DFT results

Q: What does r2SCAN+rVV10 give for polar o-ZrO<sub>2</sub> with 6.25% of the cations replaced by Ga and 1.56% of the O sites left vacant as compensation (epitaxial constraint: polar phase (001), biaxial strain -2%, orientation of lowest energy for this phase, 1 SQS, Zr<sub>30</sub>Ga<sub>2</sub>O<sub>63</sub>) (remark: not checked against measurements)?
A: The calculated band gap (counting any defect levels) is 4.02 eV.